compound, case, theory, remark, result
1L WSe₂ covered by amorphous HfO₂, W atom (bonded to 5 Se at 2.49 to 2.53 Å and 2 W at 3.09 to 3.11 Å; 2.5 Å from the defect's centre; 3.1 Å into the monolayer WSe2 from the other interface) at a Se vacancy (charge 0; 1.6 Å into the monolayer WSe2 from the interface) in a stack, r2SCAN ΔSCF on HSE06+D3(BJ) geometries, atoms' shifts narrowly missed their lab check; one small model of the interface, W 4f CLS referenced to the mean line inside the monolayer WSe₂ without the defect 0.08 eV
monoclinic HfO₂, "complex of a W substitutional on Hf and a Sr substitutional on Hf, charge 0, atom: W with 7 O at 1.83 to 2.25 Å, part of the defect", PBEsol ΔSCF on r2SCAN geometries, "such values missed their lab check, which had only other elements", W 4f XPS chemical shift vs. W on the Hf site (q = +2) -0.55 eV
amorphous SiO2 between W(110) electrodes with 1.8 more O per nm², "W atom (bonded to 1 O at 2.16 Å, 1 Si at 2.61 Å and 8 W at 2.65 to 3.25 Å; 2.0 Å from the defect's centre; in the electrode's outer plane) at an O vacancy (1.7 Å into the amorphous SiO2 from the electrode's outer plane) in a stack", LAK ΔSCF on r2SCAN geometries, "atoms' shifts narrowly missed their lab check; one small model of the interface; the stack has a lower, rebuilt form", XPS binding-energy shift of W 4f from the same atom's defect-free value -0.28 eV